crystal; symmetry; system; theory; remark; result
the reaction N(CH3)2* + O* → CH3NCH2* + OH* on Ru(0001); -; -; RPBE//rev-vdW-DF2; not checked against measurements; ΔE_rxn (species adsorbed separately) 0.38 eV
a-InGaZnO (In:Ga:Zn = 1:1:2); -; "Zn atom (neighbours O at 1.97, 1.98 and 2.01 Å; nearest metal Zn at 2.74 Å; 1.86 Å from the defect) with the most spin in its sphere at an O vacancy (charge +1; the missing O was bonded to 1 In, 1 Ga and 2 Zn; nearest metals Zn at 1.9 Å, Zn at 1.9 Å, In at 2.2 Å, Ga at 2.9 Å and Ga at 3.6 Å)"; r²SCAN; "a learned potential made the glass; it may ionize in a larger cell; this form is never the stable one in HSE06"; "s-channel spin population in the atom's projector augmented-wave sphere 0.053 electrons; p-orbital spin population in the atom's PAW sphere 0.048 electrons; d-projected spin population within the atomic PAW sphere 0.007 electrons"
amorphous InGaZnO4 of low density (5.53 g/cm³); -; "Zn atom (bonded to 4 O; 3.04 Å from the defect) at an O vacancy holding one H (charge -1; as H on metal; the missing O was bonded to 2 In and 1 Ga; nearest metals Ga at 2.0 Å, In at 2.6 Å, In at 2.9 Å, Ga at 2.9 Å and Zn at 3.3 Å)"; r²SCAN; "such values missed their lab check; a learned potential made the glass; metals trap two of the electrons, and in HSE06 such forms are almost never as stable as charge +1"; "⁶⁷Zn NQCC (C_Q) 21.3 MHz; electric field gradient asymmetry parameter 0.32"
Zn at the Σ9 symmetric tilt boundary with GB plane (114) and tilt axis [11̄0] in bcc Mo; -; one impurity atom per 0.84 nm²; r²SCAN; only its sign was checked against measurements; "solute-induced change in the work of separation per solute atom in the Rice-Wang model, lowest-energy site on either fracture surface (negative = embrittling) -1.08 eV; change in the Griffith work of interfacial separation due to the solute (most stable site on either fracture surface) -0.21 J m⁻²"
Ge; -; interstitial In diffusion, path: the lowest for long-range travel, charge +1; GGA-PBEsol; "a rival form or path lies close; the same calculation in r2SCAN missed its lab check"; "activation volume for migration (positive when the barrier increases with pressure) 5.9 Å3; minimum ∂E_m/∂ε_biax over orientations, (001) plane, tensile strain positive -29 meV/%; biaxial strain sensitivity of the activation energy for migration, (001) plane, tension positive, signed maximum over orientations -28 meV/%; lowest (signed) strain coefficient of the migration energy among orientations, under uniaxial tension along [110] -52 meV/%; max. dE_m/dε over orientations (uniaxial stress ∥ [110], tensile ε > 0) 24 meV/%"
Mo adatom on Au(111); -; -; r2SCAN+rVV10; -; "distance to the closest Au atom at the energetically most favorable site 2.72 Å; adsorption height at the most stable site, measured from the clean surface's topmost atom 2.06 Å; QTAIM (Bader) charge at the minimum-energy site 0.69 e; adatom spin moment magnitude (Hirshfeld) at the preferred adsorption site 4.19 Bohr magnetons; hcp versus fcc hollow energy difference, hcp minus fcc 0.035 eV"
NiSi; Pnma; freestanding 2.34-nm-thick (010)-oriented thin film, 14 ML thick; PBEsol on rescaled r2SCAN geometries; this method missed its lab check on elements' work functions; Φ 4.86 eV
amorphous HfO2 with 6.7 OH per nm²; -; reaction O-H* + HfCp(NMe2)3 → O-Hf(C5H5)(NMe2)2* + HNMe2 (HfCp(NMe2)3 = (cyclopentadienyl)tris(dimethylamido)hafnium), 1.19 nm² cell, gas at 10 Pa; transition-state theory on ωB97M-V//r2SCAN+rVV10; "r2SCAN+rVV10 missed its lab check on sticking probabilities; a lower path may exist; includes a rearrangement of the surface; one patch of a glass that a learned potential made"; "Arrhenius activation energy of the reaction from the adsorbed state at 250 °C 0.01 eV; base-10 logarithm of the unimolecular rate constant from the adsorbed state in s⁻¹ at 250 °C 12.4"
N-incorporated SiO₂ on the polar surfaces of 4H-SiC; -; "C atom (bonded to 1 H at 1.10 Å and 3 Si at 1.92 to 2.15 Å; 2.2 Å from the defect's centre; 0.9 Å into the amorphous SiO2 from the interface at the Si face (0001) of 4H-SiC) at an O vacancy (charge +2; 2.0 Å into the amorphous SiO2 from the interface at the Si face (0001) of 4H-SiC) in a stack"; HSE06 ΔSCF; "atoms' shifts narrowly missed their lab check; one small model of the interface; atoms move off their sites"; C 1s chemical shift relative to the same atom in the absence of the defect 0.94 eV
clean copper (111) surface; -; "reaction Hf(OiPr)4 → C12H27HfO4* + H* (by C-H scission; Hf(OiPr)4 = tetraisopropoxohafnium) at a full inhibitor layer of butanethiol (bound by BuSH → C4H9S* + ½ H2; 6.1 per nm²), 10 Pa gas pressure, 1.48 nm² cell"; transition-state theory on r2SCAN+rVV10; "not checked against measurements; a surface atom is drawn up, over an unknown barrier; from a constrained structure, not a true saddle; with estimated vibrations"; "Arrhenius activation energy of the reaction from the adsorbed state at 250 °C 3.57 eV; log₁₀ of the Arrhenius prefactor for the surface reaction starting from the adsorbed state, in s⁻¹, at 250 °C 11.9; base-10 logarithm of the unimolecular rate constant from the adsorbed state in s⁻¹ at 250 °C -22.4; log10 γ (γ = reaction probability per collision) at 250 °C -36.8"
AlN; -; P substituting for Al, charge +1, spin 1/2, about Cs symmetry, nucleus: Al with 4 N at 1.87 to 1.95 Å, 3.13 Å from the atom with the most spin, mean of 2 alike; DD-PBE0 on HSE06 geometries; this charge is never the stable one; "²⁷Al C_Q 7.78 MHz; Voronoi spin population of the atom 0.012 electrons"
AlEt3 adsorbed on Si0.5Ge0.5(100)-(2×1), with one H on each dimer atom; -; adsorbed as the whole molecule, 0.82 per square nanometre; ωB97M-V//r2SCAN+rVV10; "not checked against measurements; one random arrangement of the alloy; counts from the monomer, though the vapour can be largely dimers; at best metastable, as a reacted form is lower in r2SCAN+rVV10"; E_ads (negative for stable adsorption) -0.81 eV
interstitially incorporated Al in H-containing amorphous SiOCN (11% H); -; defect charge 0, energetically preferred site of each cell, arithmetic mean over cells; HSE06 on r2SCAN geometries; "not checked against measurements; the glass is a bond-switching model"; solution energy referenced to the isolated Al atom -2.35 eV
gaseous GeOI; -; name: iodooxogermanium; binary-encounter-Bethe (BEB) theory on Hartree-Fock orbitals with an ωB97M-V threshold; "not checked against measurements; its ionization threshold is unsure"; "total electron-impact ionization cross section Q_ion(10 eV) 0.0475 Å²; total electron-impact ionization cross section Q_ion(12 eV) 0.836 Å²; total electron-impact ionization cross section Q_ion(15 eV) 2.39 Å²; total electron-impact ionization cross section Q_ion(20 eV) 4.68 Å²; total electron-impact ionization cross section Q_ion(30 eV) 7.42 Å²; total electron-impact ionization cross section Q_ion(50 eV) 9.17 Å²"
(2×1) Si(100) with F on every dimer atom, one each; -; "etch step (*Ge)2SiF2 + HF(g) → (*Ge)SiF3 + *GeH (HF breaking the Si-Ge back bond; once the site has reacted with 1 F2; Ge in place of two of the site's Si neighbours), A = 1.18 nm² per surface cell"; r2SCAN+rVV10; -; "silicon-fluorine distance in the transition-state geometry, for the bond that forms 1.80 Å; germanium-hydrogen distance in the transition-state geometry, for the bond that forms 1.88 Å; F-H separation at the saddle point (bond broken in the reaction) 1.10 Å; Si-Ge separation at the saddle point (bond broken in the reaction) 2.85 Å; lower bound on the magnitude of the transition-state imaginary frequency 608 cm^-1"
bare TiC(100) slab; -; reaction MoF6 → MoF4* + F* + F* (in which further bonds part too), 10 Pa gas pressure, 1.21 nm² cell; transition-state theory on rev-vdW-DF2//r2SCAN+rVV10; "this method missed its lab check on sticking probabilities; a lower path may exist; other bonds change too; the saddle covers only part of the step; the saddle may be that of another motion"; "log10 of the net rate per site in s⁻¹ at 150 °C, ignoring competing reactions 4.2; log10 of the net rate per site in s⁻¹ at 250 °C, ignoring competing reactions 4.2; log10 of the net rate per site in s⁻¹ at 350 °C, ignoring competing reactions 4.2; log10 of the net rate per site in s⁻¹ at 450 °C, ignoring competing reactions 4.1"
tetragonal (P42/nmc) Hf0.5Zr0.5O2 with Sn on 12.5% of the cation sites; -; stress-free, one quasi-random Hf14Zr14Sn4O64 cell; HSE06 on r2SCAN+rVV10 geometries; the same calculation in r2SCAN+rVV10 missed its lab check; energy relative to the polar o-phase (Pca2_1) 37.1 meV per formula unit
reaction Nb(CH3)3Cl2(g) + 37/4 SiH2Cl2(g) → NbSi2(s) + 17/4 SiCl4(g) + 3 SiH3CH3(g) + 3 H2(g) + 7/2 HCl(g); -; -; optB88-vdW//rev-vdW-DF2; this method missed its lab check, putting depositions too far uphill; "ΔE_el for the reaction -0.52 eV; free energy change of the reaction at 200 °C, 1 bar of each gas -1.74 eV; free energy change of the reaction at 300 °C, 1 bar of each gas -1.96 eV; free energy change of the reaction at 400 °C, 1 bar of each gas -2.19 eV"
the gas-phase ion-pair formation e⁻ + SiCl(NH2)2 → Si(NH2)2⁺ + Cl⁻ + e⁻; -; -; B2GP-PLYP-D3(BJ)//ωB97X-D3(BJ); not checked against measurements; thermochemical threshold at 0 K 7.37 eV
a single Ru adatom on one layer of pseudomorphic Cu on Rh(111); -; -; GGA-PBEsol; "the same calculation in r2SCAN+rVV10 missed its lab check on metal adatoms; the adatom is metastable, as it's lower once it enters or rearranges the surface; it's partly embedded in the top layer; functionals disagree on its spin; the added element's arrangement is assumed"; adsorption energy referenced to the isolated gas-phase atom (negative if bound) -4.855 eV
gaseous InMe(NEt2); -; name: (diethylamido)(methyl)indium; ωB97M-V without VV10//ωB97X-D3(BJ); -; net dipole moment 0.19 D
the gas-phase dissociative ionization e⁻ + MoO2Cl(OMe) → MoO2Cl⁺ + OCH3 + 2 e⁻; -; -; PBE0-D3(BJ)//ωB97X-D3(BJ); not checked against measurements; thermochemical threshold at 0 K 13.40 eV
α-cristobalite SiO₂(101) slab bearing 4.9 NH₂ per square nanometer of surface; -; "band of the C-H stretch of CH3 bonded to N (mixed with the antisymmetric C-H stretch of CH3 bonded to C; the higher in wavenumber of 2 such; 2 modes per cell) at the reacting site after the step N-H* + Hf(NEtMe)4 → N-Hf(NEtMe)3* + HNEtMe, A_cell = 1.6 nm²"; rev-vdW-DF2; "such values missed their lab check in r2SCAN+rVV10; one of several forms of this termination; the product may have lower forms"; ω_harm (intensity-weighted mean) 3009 cm^-1
gaseous GaH2Me⁺; -; doublet, cation of: dihydrido(methyl)gallium; ωB97X-D3(BJ); -; "zero-point vibrational energy 1.267 eV; largest harmonic wavenumber 3264 cm^-1"
gaseous IBr; -; name: iodine monobromide; ωB97M-V//ωB97X-D3(BJ); not checked against measurements; "IP_vert 9.72 eV; adiabatic ionisation potential (AIP) 9.68 eV; adiabatic electron affinity (AEA) 2.58 eV"
gas-phase dissociative ionization e⁻ + CuH(hfac) → Cu(hfac) + H⁺ + 2 e⁻; -; hfac: hexafluoroacetylacetonato; PBE0-D3(BJ)//ωB97X-D3(BJ); not checked against measurements; thermochemical threshold at 0 K 15.42 eV
reaction Ru(tmm)(CO)2* → Ru(tmm)(CO)* + CO* on Ru/Si-terminated CsCl-type RuSi(110); -; tmm: trimethylenemethane; harmonic transition-state theory on RPBE//rev-vdW-DF2; -; "log10(k_1/s⁻¹), forward step, T = 200 °C 9.1; log10(k_1/s⁻¹), forward step, T = 300 °C 9.8; log10(k_1/s⁻¹), forward step, T = 400 °C 10.2; log10 of the backward rate constant in site⁻¹ s⁻¹ at 300 °C and unit coverages 5.9"
V₂IrB₂; Pnnm; r2SCAN-relaxed structure, c < a < b; LAK; -; ⟨v_F⟩ 3.33 ×10⁵ m/s
gaseous GeH(OH); -; name: hydrido(hydroxo)germanium; ωB97M-V//ωB97X-D3(BJ); -; "contribution of germanium 4p atomic orbitals to the molecular orbital holding the excess electron in the relaxed anion 90 %; contribution of oxygen 2p atomic orbitals to the molecular orbital holding the excess electron in the relaxed anion 7 %; √⟨r²⟩ of the excess-electron orbital at the anion's equilibrium structure 2.1 Å"
Sn adatom on freestanding h-BN (monolayer) with a four-atom pore, made by removing one N and its three neighbours, with each of the 6 rim atoms capped by a single H; -; -; r2SCAN+rVV10; "not checked against measurements; assumes that the spin changes freely"; ΔE‡ for passage through the sheet, relative to the landing site 1.86 eV
Cu at an Ta site in a-Ru₅₀Ta₅₀; -; site average; r²SCAN; "not checked against measurements; a learned potential made the glass; only 2 sites gave a value; sites were chosen for an easy hop of the host's atom"; "impurity–vacancy binding energy with a neighboring V_Ta (positive values mean attraction) 0.01 eV; barrier to jump into a neighbouring Ta vacancy 0.54 eV"
a-MoO₃ with 4.1 OH/nm² (Mo native oxide model); -; "reaction MoCl5 → MoCl4* + Cl* at a full inhibitor layer of ethanol (bound by EtOH + OH* → C2H5O* + H2O; 3.4 per nm²), less one molecule per cell,, slab cell with a surface area of 1.46 nm²"; r2SCAN+rVV10; "not checked against measurements; one patch of a glass that a learned potential made"; reaction energy from the separated reactants to the adsorbed products -1.67 eV